First-principles data

Q: What does HSE06 give for tetragonal AlGa2 [I4/mmm] (in the InGa2 lattice)?
A: The computed band-gap energy is 0.00 eV.

Q: What does PBEsol give for cubic SmIr3B [Pm-3m] (-0.75% biaxial strain parallel to (001))?
A: The N(E) within ~0.2 eV of E_F is 2.010 states/eV per atom, the electron spin polarization in an energy window around E_F is 74.70 %, the largest local spin magnetic moment μ_spin is 5.129 μ_B, the strain energy is 2.523 meV atom⁻¹ and the ⟨σ_∥⟩ (tension positive) is -3.655 GPa.

Task: estimate the PBEsol result for hexagonal Ca9Te2SeC9 [P-62m].
Answer: E_f -0.51 eV atom⁻¹

Q: What does MACE-MPA-0 (machine-learned potential) give for Cd4GeSiO8 [P2/m]?
A: The G_Hill is 53.53 GPa, the VRH-averaged elastic modulus E is 143.9 GPa, the Poisson's ratio (Hill) is 0.344, the longitudinal sound velocity v_l (polycrystalline) is 5.712 km/s, the transverse sound velocity v_t of the polycrystalline aggregate is 2.786 km/s and the elastic-constant Debye temperature T_D is 410.8 K.

Q: What does N12-SX give for cubic Y3SnN [Pm-3m]?
A: The computed band-gap energy is 0.00 eV.

Q: What does BEEF-vdW give for rhombohedral InGa3N2As2 [R3m]?
A: The V/N is 18.9 Å^3/atom.

Task: estimate the LDA result for monoclinic ScAlO3 [P21/m].
Answer: computed band-gap energy 4.91 eV

Task: estimate the HISS result for Ti3Al [Pm-3n].
Answer: computed band-gap energy 0.00 eV
In experiments on Ti3Al (P63/mmc), the band gap is 0 eV (metallic, no gap).